Simulation summary

## zinc telluride, W_Zn center
DD-RSH-CAM results
max. stable charge state q: 2 e

## tetragonal tin monoxide, As_Sn center
r2SCAN+rVV10 with HSE06 band edges results
remark: this method missed its lab check
max. stable charge state q: 1 e
lower end of the stable charge-state range: 0.00 e